Calculated properties

Nb2AlB2 [P4/mbm] by r2SCAN meta-GGA → volume per atom 12 A^3/atom
CsBi2Br7 [P-1] by r²SCAN+rVV10 → density 5.15 g/cm³, energy relative to the most stable decomposition products 0 meV per atom, energy of cohesion 2.72 eV per atom
MgInCl3 [Cmcm] by r²SCAN+rVV10 → density 3.39 g/cm³, energy relative to the most stable decomposition products 6 meV per atom, energy of cohesion 3.42 eV per atom
TiMoRu2As2 [R3m] by r2SCAN meta-GGA → static dielectric constant ε0 42
SrPb4Er4Se11 [C2/m] by DFT (PBEsol) (remark: 4f moments left out) → net magnetization 0.0 Bohr magnetons per atom
Tl3(SeO3)(OH) [R3m] by r2SCAN meta-GGA → formation energy from the elements -0.9 eV per atom
BaHgTeS [Cmc2_1] by r²SCAN with independent particles and vdW-DF-cx's gap, where absorption reaches 1 per μm → optical absorption edge taken at α = 1 μm⁻¹ 0.81 eV
Tl2MoO4 [C2] by r²SCAN+rVV10 → frequency of the highest optical mode at q = 0 neglecting LO–TO splitting 897 1/cm, wavenumber of the most intense Raman band in the 120–400 cm⁻¹ region 292 1/cm, differential Raman cross-section per unit volume of the most intense peak between 120 and 400 cm⁻¹ 248.5 10⁻⁹ per cm and steradian, Raman efficiency summed over all non-longitudinal modes between 120 and 400 cm⁻¹ 846.8 10⁻⁹ per cm and steradian, peak area of the strongest Raman mode in the 120–400 cm⁻¹ region normalized to the area of the entire spectrum 14 %
Li2V8Au3H7 [I-4m2], element: H by a learned potential, harmonic, on a structure that the potential relaxed and DFT didn't → minimum optical mode frequency at Γ from a machine-learning force field (MLFF, imaginary modes negative) 37 1/cm, ML-potential frequency of the top Gamma-point phonon excluding the LO shift 1564 1/cm, lowest phonon frequency at cell-doubling wavevectors from a machine-learning potential (negative if imaginary) 8 1/cm, largest imaginary phonon frequency from a machine-learning potential (given as negative, 0 if none) 0 1/cm, maximum phonon frequency (machine-learning potential) 1575 1/cm, MLIP-predicted mean phonon wavenumber 610 1/cm
Cs2TeSe2 [Imm2], gap: HSE06, wavelength: 589, thickness: 500 by r²SCAN+rVV10 → theoretical Kane energy at the minimum direct band gap 0.00 eV
strontium hexafluorogermanate [R-3m] by r2SCAN meta-GGA → theoretical energy gap 6.8 eV
Li2ScCu2As2 [R-3m] by DFT (PBEsol) → net magnetization 0.0 Bohr magnetons per atom
Na4CdSb2 [R-3m] by r²SCAN+rVV10 → density 3.19 g/cm³, energy relative to the most stable decomposition products 65 meV per atom, energy of cohesion 2.07 eV per atom
chalcopyrite silver thiogallate [I-42d] by r²SCAN+rVV10 with independent particles and HSE06's gap, where absorption reaches 1 per μm → optical absorption edge taken at α = 1 μm⁻¹ 2.42 eV
AuTe2Br [Cmcm] by r²SCAN+rVV10 → mh* along the heaviest direction 1.37 mₑ, VB1–VB2 splitting at the VBM 0.66 eV, closest approach in energy of the next band to the lowest conduction band in the vicinity of the CBM 0.00 eV, minimum splitting between the top two valence bands near the VBM 0.35 eV, avg. intralayer electron eff. mass 0.22 mₑ
Cs3NaO2 [R-3m] by r²SCAN+rVV10 → volume per atom 30 A^3/atom